{"formula": "Mg2PbO4", "sg": "No. 62", "xc": "r2SCAN", "formation energy per atom [eV/atom]": -2.0}
{"formula": "NaTiSe4", "sg": "P21/c", "xc": "r2SCAN", "formation energy per atom [eV/atom]": -1.0}
{"formula": "RbBa7Lu4Bi4O24", "sg": "P-43m", "xc": "r2SCAN", "formation energy per atom [eV/atom]": -2.6}
{"formula": "Cs8Mo3O16As", "sg": "No. 4", "xc": "r2SCAN+U", "formation energy per atom [eV/atom]": -2.1}
{"formula": "NaTa2N3", "sg": "P63/mmc", "xc": "r2SCAN", "formation energy per atom [eV/atom]": -1.0}
{"formula": "ordered Cd0.25Zn0.75In0.5Al0.5AsS", "sg": "No. 35", "xc": "r2SCAN", "formation energy per atom [eV/atom]": -0.7}
{"formula": "AuCu4PdSb", "sg": "No. 139", "xc": "r2SCAN", "formation energy per atom [eV/atom]": -0.1}
{"formula": "tin(IV) oxide", "sg": "No. 60", "xc": "r2SCAN", "formation energy per atom [eV/atom]": -1.9, "measured": "SnO2 (tetragonal, P42/mnm): formation enthalpy = -580.7 kJ/mol, or -2.006 eV/atom (298 K)"}
{"formula": "Zr", "sg": "Fm-3m", "case": "no spin", "xc": "r2SCAN", "formation energy per atom [eV/atom]": 0.1}
{"formula": "Al5IrZr", "sg": "No. 123", "xc": "r2SCAN", "formation energy per atom [eV/atom]": -0.7}
{"formula": "calcium iridate", "sg": "No. 62", "xc": "r2SCAN", "formation energy per atom [eV/atom]": -1.8}
{"formula": "RbSr2Mo2O8(OH)·H2O", "sg": "Cm", "xc": "r2SCAN", "formation energy per atom [eV/atom]": -2.2}
{"formula": "Y3B12Se2", "sg": "No. 139", "xc": "r2SCAN", "formation energy per atom [eV/atom]": -0.6}
{"formula": "Pr3Sm2Ge3", "sg": "P4/m", "xc": "r2SCAN", "formation energy per atom [eV/atom]": -0.8}
{"formula": "La2Te2S", "sg": "No. 166", "xc": "HSE06+D3", "formation energy per atom [eV/atom]": -1.8}
{"formula": "Ni2Co3", "sg": "No. 213", "xc": "r2SCAN", "formation energy per atom [eV/atom]": 0.1}